We ran DFT (PBEsol) on WCo in #221 (lattice parameters set to TaCo values) and found that its mean nearest-neighbour distance is 2.626 Å and its average nearest-neighbor distance at the 8-coordinate W site is 2.626 Å.

We ran r2SCAN meta-GGA on a 2D sheet of ZrSnSe4 (both in-plane lattice constants changed by -1.5%) and found that its mean nearest-neighbour distance is 2.684 Å, its thickness d from the bottommost to the topmost atom is 3.200 Å, its shortest Zr nearest-neighbour distance is 2.683 Å and its maximum first-shell Zr–neighbour separation r_max is 2.733 Å.

We ran DFT (PBEsol) on Co2P in #225 (+2.25% biaxial strain in (001), no Poisson relaxation) and found that its mean nearest-neighbour distance is 2.240 Å, its shortest P nearest-neighbour distance is 2.240 Å and its maximum first-shell P–neighbour separation r_max is 2.240 Å.

When Pb2CuN2 in #139 (lattice parameters set to Pb2ZnN2 values) is calculated with DFT (PBEsol), the mean nearest-neighbour distance is 2.018 Å and the average nearest-neighbor distance at the 2-coordinate Cu site is 1.804 Å.

When a 2D sheet of In5GaS6 (lattice parameters set to In5GaSe6 values) is calculated with r2SCAN meta-GGA, the mean nearest-neighbour distance is 2.515 Å, the thickness d from the bottommost to the topmost atom is 5.026 Å and the average nearest-neighbor distance at the 3-coordinate S site is 2.539 Å.

When Ba2HgZnO4 in #3 (+4.5% biaxial strain in (100), no Poisson relaxation) is calculated with DFT (PBE), the mean nearest-neighbour distance is 2.186 Å, the shortest Ba nearest-neighbour distance is 2.611 Å and the maximum first-shell Ba–neighbour separation r_max is 2.865 Å.

We ran DFT (PBEsol) on In2Sc3N5 in Immm (on the lattice of Y2Sc3N5) and found that its mean nearest-neighbour distance is 2.287 Å and its average nearest-neighbor distance at the 6-coordinate In site is 2.351 Å.

We ran DFT (PBE) on Hf2Ta3WC6 in #8 (+2% biaxial strain in (001), no Poisson relaxation) and found that its mean nearest-neighbour distance is 2.255 Å, its shortest Hf nearest-neighbour distance is 2.277 Å and its maximum first-shell Hf–neighbour separation r_max is 2.371 Å.